Within ωB97X-D3(BJ), the transition state of the gas-phase ligand exchange Ir(acac)(CO)2 + Si2H6 → IrH(CO)2 + CH3C(O)CHC(CH3)OSiH2SiH3 (singlet path, step 1 of 2; acac: acetylacetonate) is found to have an imaginary frequency magnitude of 198 1/cm, an internuclear distance R(Ir–Si) of the additional bond between the two reactant fragments of 2.69 Å, an Ir–Si Mayer BO (additional inter-reactant bond) of 0.30 and a Hirshfeld charge of the first reactant fragment of 0.03 e. the transition state on the gas-phase abstraction pathway from TiBr$_{4}$ + H to TiBr$_{3}$ + HBr (on the doublet potential energy surface) was studied in ωB97X-D3(BJ), where its imaginary frequency magnitude equals 1272 1/cm, its Hirshfeld charge of the first reactant fragment equals -0.01 e and its net spin population on the first reactant fragment equals 0.37. the gas-phase ligand-exchange TS for TaBr$_{5}$ + AlH$_{3}$ → TaHBr$_{4}$ + AlH$_{2}$Br (S = 0 pathway, step 2 of 2) was studied in ωB97X-D3(BJ), where its imaginary frequency magnitude equals 142 1/cm, its internuclear distance R(Ta–Al) of the additional bond between the two reactant fragments equals 3.12 Å, its Ta–Al Mayer BO (additional inter-reactant bond) equals 0.20, its internuclear distance R(Br–Al) of the additional bond between the two reactant fragments equals 2.77 Å, its Br–Al Mayer BO (additional inter-reactant bond) equals 0.30 and its Hirshfeld charge of the first reactant fragment equals 0.10 e. Within ωB97X-D3(BJ), the transition state of the gas-phase protolysis Ru(EtCp)(dmpd) + HI → Ru(EtCp)I + Hdmpd (singlet path, step 2 of 2; Hdmpd: 2,4-dimethyl-1,3-pentadiene, dmpd: 2,4-dimethylpentadienyl) is found to have an imaginary frequency magnitude of 189 1/cm and a Hirshfeld charge of the first reactant fragment of 0.55 e. Within ωB97X-D3(BJ), the transition state for conversion of Ga(C$_{2}$H$_{5}$)$_{3}$ and HCl into Ga(C$_{2}$H$_{5}$)$_{2}$Cl and C$_{2}$H$_{6}$ by homogeneous vapor-phase protonolysis (singlet pathway) is found to have an imaginary frequency magnitude of 819 1/cm and a Hirshfeld charge of the first reactant fragment of 0.06 e. the transition state for conversion of ZrF$_{4}$ and HCOOH into Zr(HCOO)F$_{3}$ and HF by homogeneous vapor-phase protonolysis (singlet pathway) was studied in ωB97X-D3(BJ), where its imaginary frequency magnitude equals 144 1/cm and its Hirshfeld charge of the first reactant fragment equals -0.01 e. Within ωB97X-D3(BJ), the transition state of the gas-phase reaction Hf(CH3O)3Cp + HOSiH2OSiH2OH → Hf(OSiH2OSiH2OH)(CH3O)3 + CpH (singlet path; second reactant: a molecular model of a pair of neighbouring silanols; surface modeled: silica) (remark: another of the model's groups binds in the highest saddle, which may lie too low) is found to have an imaginary frequency magnitude of 1247 1/cm, an internuclear distance R(Hf–O) of the additional bond between the two reactant fragments of 2.39 Å, a Hf–O Mayer BO (additional inter-reactant bond) of 0.28 and a Hirshfeld charge of the first reactant fragment of 0.00 e. the activated complex in the gas-phase addition reaction between MoO$_{2}$I$_{2}$ and NH$_{3}$ that gives MoO(NH$_{2}$)(OH)I$_{2}$ (singlet pathway) was studied in ωB97X-D3(BJ), where its imaginary frequency magnitude equals 1139 1/cm and its Hirshfeld charge of the first reactant fragment equals -0.04 e.